Calculated properties

compound; space group; case; functional; remark; surface energy per unit area [J/m²]
orthorhombic NiTiSi2 (001) surface; Pmmn; 4.8 Å thin film; PBEsol; -; 1.25
trigonal Ga2SiTe (11-20) surface; P3m1; 8.3 Å thin film; PET-MAD-S 1.6 (machine-learned potential); -; 0.62
hexagonal MoB2 (molybdenum diboride); P63/mmc; (10-10) slab, 10.1 Å thin film; LDA; doubtful: it includes the strain energy of another functional's geometry; 3.22
TlSe-type thallium indium diselenide (101) surface; -; 10.4 Å thin film; LDA; doubtful: it includes the strain energy of another functional's geometry; 0.61